Within one-shot HSE06 on r2SCAN+rVV10 orbitals and geometries, an unsupported 6-cation-layer ZrO2 (001) slab cleaved from the monoclinic P21/c phase (2×1 cell, bare, doped with 1 Mg for Zr and 1 O vacancy per 54 Å² cell, dopants in the middle layers) (remark: not checked against measurements; the doped film is only metastable) is found to have a Mg solution energy with rocksalt MgO as source and monoclinic ZrO2 as sink of 1.464 eV per Mg.